Crystal  Symmetry  Case  Theory  Remark  Result
Sr4CuAuAs2  P4/mmm  P4/mmm configuration, 67% heteroatomic pairs  DFT (PBEsol)  -  average volume per atom 26.3 Å³/atom
Cd3PbTe4  Pm-3m  -  PET-MAD-S 1.6 (machine-learned potential)  -  K_0 46 GPa
CsSnI2Br  Pmmm  -  DFT (PBEsol)  -  hole effective mass (harmonic mean over directions) 0.278 m_0
ErZrCo2  Fm-3m  +3% (110) biaxial strain  DFT (PBEsol)  -  ρ_calc 9.365 g cm⁻³; mean nearest-neighbour distance 2.728 Å; d_min(Co–first shell) 2.719 Å; distance from Co to its farthest first-shell neighbor 2.860 Å; ε_⊥ (normal to the (110) plane) -2.930 %
InAlB2N4  I-42m  -  MACE-MPA-0 (machine-learned potential)  -  K_0 225 GPa
Ge2C  C2221  -  r2SCAN meta-GGA  -  ρ_calc 6.079 g cm⁻³; mean nearest-neighbour distance 2.037 Å; a-axis lattice constant 7.415 Å; b 7.711 Å; lattice parameter c 6.011 Å; average of the 4 shortest interatomic distances from the C site 2.049 Å
PdNi6Ag3Sn2  P-3m1  on the lattice of PdNi6Cu3Sn2  r2SCAN meta-GGA  -  mean nearest-neighbour distance 2.513 Å; average distance from the Ag site to its first coordination shell 2.670 Å
AlNb2Mo  P4/mmm  -  PET-OMat-S (machine-learned potential)  -  Debye temperature from elastic constants 348.4 K
HfRuGe  Pnma  +0.5% biaxial strain in the (100) plane  r2SCAN meta-GGA  -  average volume per atom 16.5 Å³/atom
Sc3CoAg2  P4/mmm  +2.25% equibiaxial strain in (001), other strain components zero  LAK  -  net spin moment 0.08 μB/atom
spinel Ge2SiN4  -  -2.25% (001) biaxial strain  PET-OMat-S (machine-learned potential)  -  average volume per atom 9.3 Å³/atom
Co3Fe  P63/mmc  -  EAM (force field)  -  Voigt–Reuss–Hill shear modulus 52.63 GPa; Young's modulus E in the Hill approximation 143.2 GPa; c11 230.4 GPa; c12 161.3 GPa; c13 107.0 GPa; c33 334.2 GPa
TiFe2Al  P4/mmm  -  DFT (PBEsol)  -  average volume per atom 12.0 Å³/atom
Sn4HgSeTe4  I4mm  sheared by +3% between the [110] and [001] axes  SevenNet-l3i5 (machine-learned potential)  -  strain-induced change in total energy -0.705 meV atom⁻¹; shear stress τ 0.178 GPa
HfRhP  Pnma  -  HSE06 hybrid DFT  -  average volume per atom 14.8 Å³/atom
Tl6AlGaPtO8  F-43m  -  r2SCAN meta-GGA  -  average volume per atom 16.0 Å³/atom
Si5CSn4  R3m  at p = 6 GPa  r2SCAN meta-GGA  -  theoretical band gap 0.00 eV
C6F8O4  P-1  -  HSE06+D3  -  average volume per atom 12.5 Å³/atom
CsKLiSb  P21/m  on the lattice of CsRbLiSb  DFT (PBEsol)  -  electron effective mass m* 0.17 m_0
NaGdRuH6  F-43m  -  SevenNet-0 (machine-learned potential)  -  isotropic aggregate V_P 4.444 km s⁻¹; v_t (polycrystal) 2.304 km s⁻¹; Debye temperature from elastic constants 358.0 K
Ir4AgGa3  P4/mmm  -  r2SCAN meta-GGA  -  ρ_calc 15.71 g cm⁻³; mean nearest-neighbour distance 2.624 Å; a-axis lattice constant 4.286 Å; lattice parameter c 6.248 Å; average of the 8 shortest interatomic distances from the Ag site 2.710 Å
Y3Ni3Cd2N2  R-3m  -  DFT (PBEsol)  -  minimum optical phonon frequency ω_min at the Γ point (imaginary modes negative) -41.56 cm-1
Ni8Ga  I4/mmm  -  r²SCAN+rVV10  -  E_form -0.10 eV atom⁻¹
LuNiIn2  Cmcm  +2.4% biaxial strain in the (001) plane  r2SCAN meta-GGA  -  distance from In to its farthest first-shell neighbor 3.415 Å; ε_⊥ (normal to the (001) plane) -2.773 %
MnGa2SbO8  Cmmm  at p = 5 GPa  DFT (PBEsol)  -  net spin moment 0.17 μB/atom
NaGeBiTe3  P3m1  +2% [0001] uniaxial strain, lateral dimensions fixed  r2SCAN meta-GGA  -  hole effective mass (harmonic mean over directions) 0.461 m_0; strain-induced change in total energy 1.705 meV atom⁻¹; uniaxial stress σ (positive in tension) 0.922 GPa
C14H24Sn2  C2/m  on the lattice of C14H24Ge2  rVV10  doubtful  electron effective mass m* 1.92 m_0
LiSeAsS  Cm  +1% equibiaxial strain in (100), other strain components zero  r2SCAN meta-GGA  -  hole effective mass (harmonic mean over directions) 0.352 m_0; median photon energy hν for optical transitions 1.381 eV
FeNi2Co2Pt4  Cm  -  DFT (PBEsol)  -  E_form -0.11 eV atom⁻¹
Pb3MgS4  Pmm2  -  MS0  -  electron effective mass m* 0.21 m_0
ZrPtS4  P2/m  -  r²SCAN+D3(BJ)  -  average volume per atom 20.6 Å³/atom
HfTiS3Se  Cm  -  HSE06+D3(BJ)  doubtful: it includes the strain energy of another functional's geometry  E_form -1.60 eV atom⁻¹